Calculated properties

hexagonal HfTi$_3$Al$_3$ (P6$_3$/m, #176) | r2SCAN | Re ε$_r$ at 633 nm wavelength 2.3 | imaginary permittivity ε″ at 633 nm 24
monoclinic HgGaCl$_3$ (P2$_1$, #4) | r²SCAN+rVV10 | E_above_hull 7 meV per atom | cohesive energy (E$_{coh}$) 2.63 eV atom⁻¹ | mass density 4.95 g/cc | ΔH$_f$ (incl. SOC) -1.082 eV atom⁻¹
hexagonal Ni$_3$ZnSi$_2$ (P6/mmm, #191) | r2SCAN | ⟨V$_{Bader}$⟩(Ni) 12.1 Å^3 | ⟨V$_{Bader}$⟩(Zn) 14.2 Å^3 | ⟨V$_{Bader}$⟩(Si) 13.3 Å^3
hexagonal Ta$_6$MnSn$_2$ (P-62m, #189) | r2SCAN (remark: metallic, and in good metals electrons carry most of the heat) | bulk/shear modulus ratio 2.58 | speed of sound (longitudinal) 4.43 km s⁻¹ | shear wave velocity 2.24 km s⁻¹ | mean sound velocity v$_m$ 2.51 km s⁻¹ | Debye temperature 285 K | minimum phonon thermal conductivity 0.72 W/m-K